compound & symmetry & case & method & substitution energy E_sub [eV] \\
\hline
TaAl2 & Pnma, no. 62 & zirconium incorporated on the tantalum sublattice (ZrTa), on 1 of 8 sublattice sites & r2SCAN meta-GGA & -0.58 \\